[PBEsol (partly with r2SCAN force constants) + T-matrix and Boltzmann transport] ZnInGaO4 in No. 160, Mg interstitial (Mg_{i}), modeled as ordered, q = +2 defects at 1E20/cm³, 300 K, single-mode relaxation-time approximation, no phonon scattering by electrons or holes (remark: the same calculation in r2SCAN missed its lab check on dopants that give free carriers; the defect's scattering is probably a little low; the real, disordered material conducts heat much less well): mean free path below which phonons carry 50% of the heat = 260 nm